Calculated properties

LaOSn (P4/nmm, No. 129)
functional: rev-vdW-DF2
V/N: 23.2 A^3/atom

Mo₃Ta (P4/nmm, No. 129), (101) face, 9.2 Å thin film
functional: HSE06
density of states N(E) averaged over approximately E_F ± 0.2 eV: 0.600 states/eV per atom